Computed values

* La6Sb5As in C2/m: r2SCAN+rVV10 elastic stiffness constant C46 18.9 GPa